1. N vacancy near the heterointerface of Al0.25Ga0.75N grown pseudomorphically on GaN(0001), 6.1 Å inside Al0.25Ga0.75N, measured from interface 1 with the Ga-polar (0001) face of GaN, bonded to 1 Al and 3 Ga: TASK (remark: one site in one model; the same calculation in HSE06 missed its lab check) defect transition level (+1/0) above EV of GaN 2.76 eV, defect transition level (0/-1) above EV of GaN 2.93 eV
2. Ga vacancy near the interface of Al2O3 on GaN(0001), GaN (0001) Ga-face against Al2O3, interface 1, 0.8 Å into GaN, site bonded to 3 N + 1 O: TASK (remark: one site in one model; a metastable level in HSE06; the defect moves or rebonds away from this site; includes a wider rearrangement of the stack; not converged with the cell's size; the same calculation in HSE06 missed its lab check) defect transition level (+2/+1) above EV of GaN 1.36 eV, defect transition level (+2/-1) above EV of GaN 1.13 eV